According to r2SCAN, neutral interstitial zirconium in Ca2ZrPd9 (P4/mmm) (24-atom cell) (remark: doubtful: the cell, or its vacuum, may be too small for this result) has an electronic density of states near the Fermi level (within about 0.4 eV) of 0.385 states/eV per atom.

According to r2SCAN, a chromium-for-gallium substitution in MAX-phase Ti2GaN (1 in 8) has an electronic density of states near the Fermi level (within about 0.4 eV) of 0.423 states/eV per atom, a spin polarisation near the Fermi level of -3.36 %, a total magnetization of the cell of 3.144 μ_B and a largest atomic spin magnetic moment of 3.546 μ_B.

According to optB88-vdW, a neutral missing nitrogen atom (site 1 of 2) in TaWN (P31m) (27-atom cell) has an electronic density of states near the Fermi level (within about 0.4 eV) of 0.503 states/eV per atom.

According to SCAN+rVV10, Li substituting for Cu in Mg4CuO5 (I4/mmm) (1 in 5) has an electronic density of states near the Fermi level (within about 0.4 eV) of 0.060 states/eV per atom, a spin polarisation near the Fermi level of -91.10 %, a total magnetization of the cell of 5.001 μ_B and a largest atomic spin magnetic moment of 0.757 μ_B.

At the r2SCAN level, a lead-for-gallium substitution (next to 1 N) in Ga7AlN5As3 (P3m1) (1 in 14) shows an electronic density of states near the Fermi level (within about 0.4 eV) of 0.067 states/eV per atom.

At the MS-B86bl level, neutral interstitial tungsten in W4C3 (R-3m) (28-atom cell) shows an electronic density of states near the Fermi level (within about 0.4 eV) of 0.434 states/eV per atom.

At the HSE06 level, a molybdenum-for-hafnium substitution in ScHfP2 (I4_1/amd) (1 in 8) shows an electronic density of states near the Fermi level (within about 0.4 eV) of 0.248 states/eV per atom.

According to HSE06, a neutral chromium antisite on the niobium site in NbWCrN3 (Cm) (24-atom cell) has an electronic density of states near the Fermi level (within about 0.4 eV) of 0.060 states/eV per atom, a spin polarisation near the Fermi level of 24.91 %, a total magnetization of the cell of 1.192 μ_B and a largest atomic spin magnetic moment of 3.011 μ_B.

At the OFR2 level, a neutral molybdenum antisite on the platinum site in Mo6PtAl (P-4m2) (32-atom cell) shows an electronic density of states near the Fermi level (within about 0.4 eV) of 0.718 states/eV per atom.

According to HSE06, a neutral lanthanum antisite on the aluminum site in LaPd4ZnAl2 (R-3m) (32-atom cell) has an electronic density of states near the Fermi level (within about 0.4 eV) of 0.360 states/eV per atom.

At the optPBE-vdW level, a sulfur-for-bromine substitution in WOBr2I2 (C2/m) (25% S) (remark: doubtful) shows an electronic density of states near the Fermi level (within about 0.4 eV) of 0.648 states/eV per atom.

According to HSE06, a neutral missing magnesium atom in MgWPd6 (P4/mmm) (32-atom cell) has an electronic density of states near the Fermi level (within about 0.4 eV) of 0.240 states/eV per atom.